Task: estimate the DFT-LDA result for Al2 As3 In2 N1 (space group Amm2, #38).
Answer: DOS near E_F (about ±0.4 eV) 0.195 states/eV per atom